{"formula": "In3S6Sc", "sg": "R32", "case": "R32-ordered, unlike-pair fraction 50%", "xc": "revTPSS", "remark": "doubtful: it includes the strain energy of another functional's geometry", "energy relative to the R3 order [meV/atom]": 2.357}
{"formula": "Li4ScSn", "sg": "F-43m", "xc": "LDA", "density of states within about 0.2 eV of the Fermi level [states/eV per atom]": 0.858}
{"formula": "Li2MgS4Si", "sg": "I-4", "xc": "HSE12s", "calculated smallest direct gap [eV]": 4.728}
{"formula": "PbGeAs2", "sg": "I-42d", "xc": "PET-OMat-S (machine-learned potential)", "remark": "doubtful: it relaxed to a cell whose proportions differ from the given one's by over 8%", "lowest optical phonon at the zone centre (negative if imaginary) [cm⁻¹]": 39.61}